Calculated properties

According to HSE06, Si_In in c-diindium trioxide (remark: shallow levels aren't counted) has an only stable charge state of 1 e.
At the HSE06 level, Ga_Zn-F_O in wurtzite zinc monoxide (remark: shallow levels aren't counted) shows an only stable charge state of 2 e.
At the HSE06 level, Al on Si's site next to Bi on Si's site in diamond cubic Si (Fd-3m) (remark: shallow levels aren't counted) shows an only stable charge state of 0 e.
According to HSE06, Ga on Zn's site next to Mg on Zn's site in InGaZnO4 (P2/m) (an ordered alloy) (remark: shallow levels aren't counted) has an only stable charge state of 1 e.